Benchmark for NaPt2Se3 (P63mc)

Lattice constant c. Calculations give 11.36 Å with PBEsol. Experiment gives 11.618 Å.

Lattice constant a. Calculations give 7.411 Å with PBEsol. Experiment gives 7.346 Å.